SCAN gives S_N (next to 3 Hf and 3 Zr) in Hf₂Zr₂CN₃ [R3m, no. 160] (1 in 12) a density of states N(E) averaged over approximately EF ± 0.4 eV of 0.271 states/eV per atom.
rev-vdW-DF2 predicts that Mn₂RuGe [F4̄3m, no. 216] (remark: doubtful) has a density of states N(E) averaged over approximately EF ± 0.4 eV of 0.527 states/eV per atom and a maximum spin magnetic moment on a single atom of 2.643 Bohr magnetons.
GGA-PBE gives ordered Ta₀.₅Nb₀.₅Ga₃ [Cmme, no. 67] a density of states N(E) averaged over approximately EF ± 0.4 eV of 0.225 states/eV per atom.
AM05 gives Pt₂CuAl₆ [P3̄m1, no. 164] a density of states N(E) averaged over approximately EF ± 0.4 eV of 0.333 states/eV per atom.
GGA-PBEsol gives Cl_N (next to 1 Ti and 5 Zr) in ordered Zr₀.₇₅Ti₀.₂₅N [P4/mmm, no. 123] (1 in 16) a density of states N(E) averaged over approximately EF ± 0.4 eV of 0.390 states/eV per atom.
r²SCAN predicts that TaWN₂ [Pmm2, no. 25] has a density of states N(E) averaged over approximately EF ± 0.4 eV of 0.385 states/eV per atom.
GGA-PBE gives neutral V_Co in Co₄Al₃Fe [Im3̄m, no. 229] (32-atom cell) a density of states N(E) averaged over approximately EF ± 0.4 eV of 0.526 states/eV per atom, an electron spin polarization in an energy window around EF of 19.80 %, a total spin magnetic moment of the cell of 17.08 Bohr magnetons and a maximum spin magnetic moment on a single atom of 2.642 Bohr magnetons.
r²SCAN gives Ni_Li in AgLiTcCl₆ [R3, no. 146] (1 in 4) (remark: doubtful: the cells may be in different spin or electronic states, so their differences needn't come from the stated change) a density of states N(E) averaged over approximately EF ± 0.4 eV of 0.144 states/eV per atom, an electron spin polarization in an energy window around EF of -49.00 %, a total spin magnetic moment of the cell of 3.024 Bohr magnetons and a maximum spin magnetic moment on a single atom of 1.977 Bohr magnetons.
revTPSS gives B2 LiHg a density of states N(E) averaged over approximately EF ± 0.4 eV of 0.320 states/eV per atom.
rev-vdW-DF2 gives MoRu₂Ir₂Al₄ [P3m1, no. 156] a density of states N(E) averaged over approximately EF ± 0.4 eV of 0.730 states/eV per atom.
rev-vdW-DF2 gives CrPt₃Se₈ [P2/m, no. 10] a density of states N(E) averaged over approximately EF ± 0.4 eV of 0.267 states/eV per atom, an electron spin polarization in an energy window around EF of 22.20 % and a maximum spin magnetic moment on a single atom of 2.752 Bohr magnetons.
GGA-PBEsol predicts that Pb_Ti (site 3 of 3) in HfTi₅N₆ [P2/m, no. 10] (10% Pb) has a density of states N(E) averaged over approximately EF ± 0.4 eV of 0.393 states/eV per atom.
rSCAN gives neutral C_B (next to 5 B and 1 C) in rhombohedral B₁₃C₂ (30-atom cell) (remark: doubtful: the average over energy may be far from the value at the Fermi level itself, and can even change the other way) a density of states N(E) averaged over approximately EF ± 0.4 eV of 0.137 states/eV per atom.
GGA-PBEsol predicts that Ge substituting for Si (site 2 of 2) in Co4HfZrSi4 [P4/mmm] (25% Ge) has a density of states N(E) averaged over approximately EF ± 0.4 eV of 0.597 states/eV per atom.
optB88-vdW gives CoCuAl₄ [I422, no. 97] a density of states N(E) averaged over approximately EF ± 0.4 eV of 0.497 states/eV per atom.
WC gives a neutral Co interstitial in CoNiSi4 [R-3m] (24-atom cell) a density of states N(E) averaged over approximately EF ± 0.4 eV of 0.217 states/eV per atom.